NaCuNb₂S₄ (sodium copper niobium sulfide) (P2/m)
functional: HSE06 hybrid DFT
calculated minimum direct band gap: 1.28 eV

Hg₁₁Br₄Cl₂ (C2/m)
functional: HSE06 hybrid DFT
calculated minimum direct band gap: 1.87 eV

Tl₂Pt₃O₄ (thallium platinum oxide) (I4/mmm)
functional: HSE06 hybrid DFT
calculated minimum direct band gap: 0.37 eV

MoSeBr₃ (C2/m)
functional: HSE06 hybrid DFT
calculated minimum direct band gap: 1.44 eV